Relaxed structures from a DFT study of Sn on In's site at the P core of the 90° Shockley partial in InP (F-43m)

They can include metastable forms and reference structures, such as a clean host or a free molecule. Learned potentials proposed many of the starting structures, and made any amorphous part.

The defect in the dipole's cell (In287P288Sn, net moment 1 μB), relaxed in r2SCAN:
576
Lattice="20.4103 -20.5032 0.021 22.9027 20.5032 -0.0398 0 0 16.707" pbc="T T T"
P 25.876 -10.656 0.004
In 21.092 -9.82 0.004
In 28.278 -9.813 0.001
P 21.14 -7.26 0.008
P 28.303 -7.261 0.014
In 23.552 -6.395 0.012
In 30.704 -6.423 0.034
P 30.782 -3.862 0.026
P 16.478 -3.839 0
P 23.705 -3.835 0.013
In 18.927 -2.983 0.01
In 26.118 -2.956 0.014
P 3.535 -0.45 0.048
P 19.357 -0.449 0.021
In 8.185 0.408 -0.003
In 21.779 0.436 0.012
P 22.073 2.986 0.006
In 17.382 3.907 -0.001
In 24.497 3.852 0.006
P 17.44 6.449 0.003
P 24.601 6.41 0
P 31.886 6.364 0.008
In 27.025 7.249 0.001
In 19.834 7.284 0
In 34.307 7.254 -0.027
P 12.647 9.801 -0.003
P 19.838 9.834 0.002
P 27.053 9.814 -0.011
In 15.037 10.651 0.036
In 22.235 10.69 -0.013
In 29.469 10.677 -0.005
P 22.177 13.248 -0.024
P 29.436 13.241 -0.028
In 17.383 14.035 -0.01
In 24.582 14.096 -0.031
In 31.883 3.78 0.057
P 14.991 13.2 0.095
In 14.551 0.596 0.202
In 33.182 -3.052 0.254
P 33.963 -0.57 0.763
In 12.038 0.623 1.417
P 36.014 -0.618 1.674
P 12.74 -3.708 1.935
In 12.667 -6.296 2.029
In 25.448 0.428 2.045
In 40.845 0.446 2.03
P 11.433 3.056 1.995
In 35.529 3.73 2.041
In 6.765 3.888 2.013
In 13.796 3.958 2.04
P 35.516 6.328 2.046
In 9.069 7.289 2.03
P 20.835 16.642 2.042
In 23.221 17.507 2.035
P 22.847 20.055 2.037
P 17.627 -17.507 2.072
In 20.035 -16.648 2.083
P 19.915 -14.094 2.085
P 27.092 -14.071 2.072
In 15.033 -13.263 2.084
In 22.318 -13.238 2.087
P 15.038 -10.682 2.084
P 22.289 -10.682 2.089
P 29.451 -10.676 2.085
In 31.86 -9.881 2.099
In 10.214 -9.771 2.101
In 17.464 -9.824 2.09
In 24.688 -9.816 2.094
P 17.516 -7.256 2.099
P 24.73 -7.261 2.096
P 31.837 -7.344 2.112
P 10.23 -7.182 2.089
In 19.944 -6.404 2.097
In 27.132 -6.406 2.101
P 5.215 -3.83 2.09
P 20.099 -3.844 2.104
P 27.258 -3.848 2.095
In 36.484 -3.13 2.087
In 7.639 -2.951 2.121
In 22.526 -2.966 2.092
In 29.663 -3.002 2.123
In 15.273 -2.939 2.067
P 30.281 -0.486 2.056
P 15.862 -0.443 2.148
P 22.981 -0.43 2.086
In 4.769 0.43 2.107
In 18.253 0.429 2.131
P 33.054 2.859 2.149
P 4.402 2.975 2.063
P 18.498 2.984 2.092
P 25.723 2.982 2.079
In 28.186 3.799 2.085
In 20.899 3.851 2.096
P 21.002 6.408 2.091
P 28.251 6.374 2.08
P 13.844 6.484 2.083
In 30.682 7.232 2.106
In 16.251 7.27 2.093
In 23.406 7.272 2.088
P 16.246 9.811 2.109
P 23.433 9.833 2.079
P 30.705 9.816 2.08
In 18.636 10.669 2.092
In 25.845 10.684 2.075
P 18.579 13.22 2.088
P 25.807 13.248 2.061
In 20.965 14.086 2.067
In 28.221 14.111 2.063
In 34.208 -6.484 2.228
P 7.235 -0.404 2.208
P 34.116 -3.936 2.418
Sn 32.729 0.292 2.858
P 12.181 -0.397 3.856
P 39.548 -0.436 4.038
In 37.043 0.419 3.974
P 13.858 -7.183 4.146
In 11.606 -2.903 4.091
In 1.143 0.43 4.138
In 29.023 0.384 4.095
P 14.907 2.982 4.124
P 36.84 2.971 4.113
P 7.915 3.118 4.143
In 39.279 3.831 4.11
In 10.306 3.958 4.092
P 10.263 6.488 4.124
In 34.314 7.235 4.141
P 29.501 13.299 4.146
In 24.572 14.085 4.147
P 24.438 16.642 4.128
In 19.63 17.529 4.115
P 21.234 -17.523 4.168
In 23.628 -16.657 4.171
P 16.274 -14.108 4.166
P 23.507 -14.107 4.175
In 18.692 -13.251 4.17
In 25.9 -13.251 4.17
P 11.421 -10.68 4.181
P 18.674 -10.69 4.173
P 25.853 -10.704 4.179
In 28.25 -9.869 4.177
In 13.832 -9.77 4.163
In 21.086 -9.833 4.176
P 21.137 -7.274 4.178
P 28.244 -7.332 4.192
In 30.654 -6.567 4.207
In 16.311 -6.371 4.183
In 23.543 -6.403 4.178
In 9.023 -6.272 4.182
P 30.592 -4.046 4.229
P 37.696 -3.895 4.181
P 16.429 -3.806 4.194
P 23.687 -3.847 4.174
P 9.05 -3.662 4.182
In 3.938 -3.004 4.17
In 18.9 -2.969 4.185
In 26.097 -2.978 4.17
P 3.556 -0.457 4.16
P 19.354 -0.436 4.244
P 26.568 -0.445 4.167
In 14.644 0.423 4.202
In 21.794 0.431 4.187
P 29.39 2.934 4.195
P 22.088 2.983 4.174
In 17.31 3.834 4.172
In 24.513 3.847 4.165
In 31.878 3.759 4.237
P 31.889 6.344 4.209
P 17.403 6.392 4.185
P 24.617 6.411 4.167
In 12.662 7.297 4.171
In 19.802 7.25 4.178
In 27.041 7.262 4.163
P 12.642 9.829 4.179
P 19.823 9.806 4.177
P 27.078 9.835 4.158
In 15.052 10.619 4.202
In 22.22 10.673 4.168
In 29.499 10.714 4.161
P 15.02 13.153 4.246
P 22.17 13.231 4.155
In 17.384 14.053 4.181
In 8.268 0.61 4.318
In 32.892 -3.131 4.578
In 10.969 0.624 5.818
P 36.083 -0.503 6.126
In 40.819 0.428 6.119
P 17.597 -17.522 6.241
P 15.05 -10.656 6.247
P 30.033 -0.718 6.208
In 25.386 0.443 6.247
P 4.395 2.982 6.242
P 11.426 3.085 6.197
In 35.641 3.846 6.247
In 13.846 3.875 6.24
P 13.834 6.423 6.248
P 35.557 6.408 6.235
In 9.067 7.277 6.227
In 25.845 10.673 6.245
P 25.802 13.236 6.233
In 20.964 14.093 6.239
In 28.216 14.093 6.229
P 20.828 16.651 6.209
In 23.216 17.515 6.212
P 22.858 20.067 6.172
In 20.013 -16.669 6.252
P 19.896 -14.112 6.262
P 27.086 -14.072 6.271
In 22.301 -13.262 6.265
In 15.07 -13.224 6.255
P 22.261 -10.707 6.268
P 29.445 -10.689 6.267
In 24.659 -9.852 6.264
In 31.849 -9.883 6.293
In 10.214 -9.782 6.27
In 17.476 -9.818 6.26
P 31.837 -7.353 6.309
P 17.526 -7.258 6.257
P 24.671 -7.306 6.275
P 10.228 -7.192 6.27
In 27.071 -6.495 6.284
In 19.951 -6.408 6.265
In 12.666 -6.312 6.257
P 27.079 -3.954 6.291
P 5.207 -3.85 6.251
P 20.102 -3.852 6.261
P 12.735 -3.72 6.259
In 29.46 -3.212 6.34
In 36.5 -3.051 6.262
In 7.627 -2.969 6.255
In 22.529 -2.981 6.265
In 15.246 -2.918 6.3
P 32.147 -1.222 6.285
P 7.07 -0.45 6.307
P 22.964 -0.445 6.265
In 4.665 0.432 6.258
In 18.104 0.431 6.309
P 18.479 2.975 6.262
P 25.698 2.991 6.261
In 20.892 3.836 6.256
In 28.146 3.827 6.256
In 6.763 3.89 6.267
P 20.998 6.398 6.262
P 28.237 6.394 6.258
In 30.668 7.244 6.28
In 16.233 7.256 6.276
In 23.405 7.26 6.254
P 16.234 9.803 6.298
P 23.432 9.822 6.252
P 30.7 9.824 6.254
In 18.629 10.654 6.265
P 18.584 13.204 6.26
In 34.246 -6.586 6.377
P 15.626 -0.374 6.406
P 33.211 2.97 6.368
P 34.233 -4.069 6.483
In 33.827 0.542 6.854
P 10.544 -0.468 8.091
In 37.368 0.39 8.142
P 21.222 -17.531 8.339
P 16.275 -14.098 8.348
In 25.886 -13.218 8.348
In 13.837 -9.808 8.344
P 13.889 -7.235 8.322
In 16.33 -6.4 8.349
P 37.686 -3.919 8.348
P 16.478 -3.844 8.345
In 3.964 -2.99 8.348
In 11.279 -2.948 8.264
P 19.355 -0.453 8.343
P 39.763 -0.457 8.253
P 26.543 -0.446 8.332
In 1.133 0.421 8.322
In 21.771 0.434 8.332
In 29.007 0.389 8.308
P 29.368 2.937 8.335
P 36.87 2.927 8.318
P 7.934 2.992 8.335
P 22.073 2.983 8.349
P 15.007 3.104 8.348
In 39.281 3.843 8.305
In 10.288 3.919 8.316
In 24.496 3.851 8.347
P 24.601 6.41 8.348
P 10.254 6.453 8.313
In 34.301 7.237 8.33
In 12.66 7.256 8.339
In 27.024 7.252 8.347
P 12.646 9.79 8.347
P 27.052 9.816 8.339
In 22.236 10.691 8.34
In 29.471 10.67 8.344
P 22.18 13.248 8.328
P 29.437 13.236 8.327
In 17.38 14.038 8.343
In 24.585 14.098 8.322
P 24.456 16.657 8.3
In 19.633 17.49 8.31
In 23.614 -16.667 8.352
P 23.506 -14.112 8.351
In 18.693 -13.246 8.353
P 11.413 -10.678 8.364
P 18.667 -10.684 8.355
P 25.856 -10.676 8.354
In 21.08 -9.832 8.358
In 28.259 -9.849 8.356
P 21.12 -7.273 8.364
P 28.27 -7.308 8.368
In 30.677 -6.505 8.403
In 8.948 -6.389 8.363
In 23.528 -6.411 8.368
P 30.718 -3.98 8.401
P 23.652 -3.852 8.375
P 8.854 -3.829 8.367
In 18.927 -2.988 8.355
In 26.055 -2.977 8.385
In 33.036 -2.885 8.411
P 3.576 -0.443 8.38
In 8.174 0.432 8.422
In 31.845 3.757 8.43
In 17.386 3.905 8.358
P 31.877 6.344 8.37
P 17.441 6.446 8.364
In 19.835 7.283 8.353
P 19.839 9.833 8.355
In 15.043 10.622 8.4
P 15.005 13.161 8.464
In 14.553 0.593 8.556
P 34.062 -0.528 9.3
In 12.069 0.598 9.834
P 36.104 -0.603 10.137
P 12.756 -3.728 10.287
P 17.627 -17.511 10.42
In 20.034 -16.653 10.431
P 19.912 -14.099 10.437
P 27.081 -14.062 10.424
In 15.024 -13.273 10.438
In 22.316 -13.246 10.44
P 15.031 -10.691 10.439
P 22.279 -10.691 10.443
P 29.448 -10.683 10.441
In 17.457 -9.83 10.445
In 24.678 -9.828 10.447
P 10.23 -7.185 10.449
In 12.671 -6.31 10.381
P 5.219 -3.826 10.449
In 36.45 -3.145 10.435
In 15.284 -2.931 10.416
P 30.063 -0.534 10.404
P 22.901 -0.433 10.444
In 25.333 0.444 10.404
In 40.871 0.444 10.361
P 4.388 2.971 10.418
P 11.431 3.035 10.381
P 18.511 2.982 10.445
P 25.699 2.988 10.435
In 35.532 3.706 10.409
In 20.907 3.849 10.446
In 28.16 3.818 10.438
In 6.743 3.901 10.398
In 13.793 3.946 10.412
P 35.506 6.31 10.405
P 21.006 6.407 10.443
P 28.239 6.387 10.435
P 13.844 6.475 10.445
In 9.062 7.286 10.397
In 23.409 7.272 10.439
P 23.434 9.833 10.432
P 30.703 9.816 10.433
In 18.636 10.666 10.446
In 25.846 10.686 10.428
P 18.581 13.216 10.439
P 25.808 13.25 10.415
In 20.966 14.082 10.421
In 28.223 14.114 10.418
P 20.839 16.638 10.397
In 23.224 17.504 10.389
P 22.87 20.054 10.368
In 31.864 -9.908 10.458
In 10.212 -9.774 10.457
P 31.849 -7.381 10.47
P 17.506 -7.262 10.454
P 24.708 -7.276 10.451
In 19.933 -6.41 10.454
In 27.11 -6.431 10.45
P 27.205 -3.876 10.456
P 20.075 -3.849 10.464
In 29.615 -3.079 10.468
In 22.498 -2.975 10.46
In 7.64 -2.931 10.49
P 15.91 -0.443 10.474
In 4.778 0.427 10.476
In 18.288 0.425 10.468
In 30.674 7.231 10.463
In 16.251 7.264 10.458
P 16.247 9.804 10.48
In 34.199 -6.45 10.553
P 34.057 -3.911 10.601
P 7.228 -0.391 10.61
P 33.017 2.893 10.571
In 32.385 0.401 10.988
P 12.332 -0.431 12.209
In 37.159 0.444 12.319
In 11.639 -2.893 12.441
P 39.621 -0.435 12.396
In 28.848 0.406 12.424
P 21.226 -17.523 12.521
In 23.621 -16.661 12.529
P 16.281 -14.098 12.52
P 23.505 -14.109 12.529
In 18.7 -13.246 12.524
In 25.897 -13.249 12.529
P 11.419 -10.682 12.536
P 18.676 -10.686 12.528
P 25.851 -10.701 12.533
In 28.248 -9.87 12.531
In 13.831 -9.773 12.518
In 21.089 -9.831 12.532
P 21.134 -7.273 12.535
P 28.242 -7.333 12.54
P 13.857 -7.187 12.503
In 16.307 -6.369 12.539
In 23.54 -6.406 12.537
In 9.026 -6.248 12.538
P 30.64 -4.08 12.547
P 37.682 -3.906 12.524
P 23.675 -3.85 12.54
P 9.064 -3.639 12.544
In 3.932 -3.002 12.527
In 18.891 -2.967 12.549
In 26.082 -2.988 12.539
P 3.537 -0.457 12.513
P 26.447 -0.442 12.516
In 1.136 0.43 12.487
P 29.356 2.937 12.543
P 14.93 2.972 12.481
P 22.086 2.986 12.534
P 36.863 2.983 12.476
P 7.877 3.101 12.495
In 17.32 3.833 12.527
In 39.296 3.845 12.464
In 10.265 3.944 12.475
In 24.506 3.853 12.527
P 17.411 6.39 12.544
P 24.615 6.416 12.524
P 10.26 6.481 12.481
In 19.808 7.25 12.531
In 34.308 7.232 12.498
In 12.659 7.289 12.533
In 27.037 7.271 12.522
P 12.644 9.822 12.543
P 19.826 9.805 12.531
P 27.078 9.843 12.513
In 22.222 10.671 12.522
In 29.498 10.725 12.513
P 22.17 13.229 12.51
P 29.506 13.309 12.499
In 17.383 14.047 12.532
In 24.571 14.083 12.502
P 24.434 16.639 12.484
In 19.62 17.52 12.464
In 30.657 -6.597 12.552
P 16.423 -3.804 12.552
P 19.349 -0.435 12.609
In 14.727 0.401 12.555
In 21.78 0.436 12.568
In 31.845 3.782 12.649
P 31.875 6.361 12.576
In 15.042 10.647 12.558
P 15.003 13.187 12.59
In 8.359 0.585 12.729
In 32.943 -3.137 12.774
P 32.259 -0.654 13.454
In 10.848 0.59 13.987
P 30.205 -0.631 14.335
P 36.173 -0.49 14.439
In 40.846 0.435 14.487
P 11.439 3.034 14.53
P 22.87 20.067 14.536
P 17.607 -17.516 14.598
In 20.02 -16.66 14.609
P 19.906 -14.102 14.616
P 27.084 -14.066 14.629
In 15.075 -13.218 14.609
In 22.313 -13.249 14.619
P 15.054 -10.65 14.604
P 22.279 -10.691 14.623
P 29.45 -10.675 14.622
In 10.214 -9.773 14.621
In 17.48 -9.812 14.615
In 24.678 -9.829 14.621
P 17.528 -7.252 14.613
P 24.707 -7.276 14.628
P 10.229 -7.185 14.621
In 19.953 -6.402 14.624
In 27.11 -6.444 14.631
In 12.666 -6.306 14.613
P 5.198 -3.855 14.603
P 27.193 -3.893 14.633
P 20.103 -3.846 14.624
P 12.736 -3.72 14.623
In 29.591 -3.122 14.611
In 22.53 -2.975 14.634
In 36.504 -3.043 14.603
In 7.606 -2.933 14.605
P 6.984 -0.444 14.649
P 22.963 -0.438 14.646
In 4.619 0.423 14.632
In 25.387 0.449 14.647
P 4.38 2.979 14.602
P 18.487 2.976 14.62
P 25.693 2.997 14.624
In 20.895 3.84 14.618
In 28.138 3.834 14.612
In 6.749 3.891 14.603
In 13.828 3.862 14.58
In 35.651 3.855 14.601
P 13.839 6.415 14.602
P 21.001 6.4 14.619
P 28.235 6.401 14.615
P 35.562 6.415 14.589
In 9.065 7.286 14.576
In 16.229 7.266 14.626
In 23.407 7.261 14.612
In 30.661 7.269 14.642
P 16.23 9.816 14.648
P 23.432 9.822 14.608
P 30.697 9.842 14.609
In 18.63 10.652 14.618
In 25.844 10.672 14.602
P 18.582 13.201 14.613
P 25.799 13.233 14.588
In 20.963 14.091 14.593
In 28.212 14.093 14.581
P 20.82 16.649 14.562
In 23.21 17.513 14.567
In 31.854 -9.868 14.651
P 31.846 -7.333 14.665
In 34.237 -6.51 14.714
In 15.241 -2.917 14.661
In 18.121 0.432 14.684
P 33.232 2.955 14.722
P 34.184 -3.97 14.806
P 15.656 -0.381 14.782
In 33.884 0.48 15.068
P 10.567 -0.442 16.359
In 37.383 0.418 16.482
In 11.265 -2.91 16.609
P 39.766 -0.451 16.613
In 29.217 0.404 16.624
In 10.291 3.911 16.613
P 21.223 -17.523 16.701
In 23.616 -16.657 16.706
P 16.286 -14.086 16.701
P 23.514 -14.099 16.709
In 18.703 -13.235 16.706
In 25.898 -13.204 16.705
P 11.417 -10.665 16.715
P 18.678 -10.673 16.708
In 13.841 -9.797 16.699
P 13.89 -7.224 16.681
In 8.947 -6.38 16.71
In 16.332 -6.395 16.706
P 37.678 -3.922 16.694
P 8.85 -3.822 16.706
In 3.956 -2.992 16.697
P 26.694 -0.435 16.658
In 1.11 0.426 16.7
P 36.887 2.948 16.671
P 7.939 2.978 16.662
P 29.408 2.961 16.672
P 15.006 3.104 16.692
In 39.296 3.857 16.659
P 10.257 6.451 16.656
In 12.659 7.263 16.683
P 24.449 16.653 16.654
In 19.627 17.494 16.661
